Calculated properties

Task: estimate the r2SCAN+rVV10 result for monoclinic (P21/c) ZrO2 with La on 6.25% of the cation sites and compensating vacancies on 1.56% of the O sites, with the dopants filling adjacent cation planes in turn, normal to the polar phase's c axis (stress-free, Zr30La2O63 cell) (remark: not checked against measurements).
Answer: arithmetic mean of the Voigt and Reuss bulk moduli 150 GPa and isotropic aggregate shear modulus, (G<sub>V</sub> + G<sub>R</sub>)/2 85 GPa

Task: estimate the HSE06-D3(BJ)//r2SCAN+rVV10 result for the reaction Mo(cht)(CO)3 → Mo(cht)(CO)2* + CO (Mo(cht)(CO)3 = tricarbonyl(cycloheptatriene)molybdenum) at a full inhibitor layer of bis(dimethylamino)dimethylsilane (bound by SiMe2(NMe2)2 + H* → SiC4H12N* + C2H7N; 1.8 per nm²) on amorphous Al<sub>2</sub>O<sub>3</sub> with 7.2 OH/nm² (1.11 nm² periodic slab model) (remark: not checked against measurements; from a constrained structure, not a true saddle; one patch of a glass that a learned potential made; the constraint may raise the top; the slab has a lower form).
Answer: transition-state energy relative to the separated reactants 1.75 eV, activation barrier from the adsorbed state 2.47 eV and ΔE<sub>TS</sub>, inhibited minus uninhibited surface, each at its best site 1.49 eV

Task: estimate the r2SCAN result for B solute atom in the Σ9 (221)/[1-10] symmetric tilt GB of face-centred cubic Cu (A = 0.77 nm² per solute) (remark: this method missed its lab check).
Answer: solute binding energy at the most stable site relative to an interstitial site in bulk Cu, negative if bound -1.36 eV

Task: estimate the r2SCAN+rVV10 result for one N2 molecule in densified amorphous SiO2 (at one cell's lowest site, centred 2.47 Å from the nearest atom of the undisturbed glass, closest contact N to O 2.67 Å, at rest) (remark: the glass is a bond-switching model).
Answer: harmonic wavenumber ν̃ of the highest-frequency guest mode in a rigid glass matrix 2490 cm^-1, 2nd highest harmonic frequency of the guest (host atoms fixed) 230 cm^-1, 3rd highest harmonic vibrational wavenumber of the guest in the rigid glass 220 cm^-1, 4th highest harmonic eigenfrequency of the guest with the glass immobilised 170 cm^-1, 5th highest harmonic eigenfrequency of the guest with the glass immobilised 110 cm^-1 and 6th highest harmonic eigenfrequency of the guest with the glass immobilised 70 cm^-1

Task: estimate the r2SCAN ΔSCF result for a Zn atom (neighbours O at 1.98, 1.99 and 2.01 Å; H at 1.73 Å; nearest metal Ga at 3.13 Å; 1.73 Å from the defect) at interstitial H (charge -1; as H on metal; nearest metals Zn at 1.7 Å, Zn at 1.8 Å, Zn at 3.5 Å, Ga at 3.6 Å and In at 3.7 Å) in amorphous InGaZnO4 of low density (5.24 g/cm³) (remark: not checked against measurements; a learned potential made the glass; usually not the lowest form at this charge; includes a lasting rearrangement of the glass; without the cell's charged background, about 0.2 eV higher per unit of positive charge).
Answer: Zn 2p XPS binding energy shift vs. the mean over Zn atoms in the defect-free film -0.54 eV

Q: What does rev-vdW-DF2//r2SCAN+rVV10 give for BCl<sub>3</sub> on mono-Cl-terminated Si(100)-(2×1), both dimer atoms carrying one Cl each (adsorbed without dissociation, 0.85/nm²) (remark: not checked against measurements)?
A: The E<sub>slab</sub>+ads − E<sub>slab</sub> − E<sub>ads</sub>,free is -0.23 eV.

Q: What does PBEsol give for a 3-atom Sb cluster on Mo(110) (lowest form found, unreacted with the surface) (remark: the same calculation in r2SCAN+rVV10 missed its lab check)?
A: The −E<sub>form</sub> per atom of the adsorbed cluster, relative to isolated adatoms (positive = stable) is -0.11 eV, the dissociation energy for loss of one atom as an isolated adatom is -0.17 eV and the average binding energy per atom of the supported cluster, free-atom reference (positive = bound) is 4.92 eV.

Task: estimate the HSE06 on r2SCAN geometries result for a Zn atom (bonded to 4 O; 3.83 Å from the defect) at interstitial H (charge +1; as a hydroxyl; nearest metals Zn at 2.3 Å, Zn at 2.3 Å, Zn at 2.5 Å, Zn at 2.5 Å and In at 2.6 Å) in amorphous In-Zn mixed oxide with a molar In-to-Zn ratio of 1:3 (remark: such values missed their lab check; a learned potential made the glass).
Answer: electric quadrupole interaction constant C_Q(⁶⁷Zn) 18.2 MHz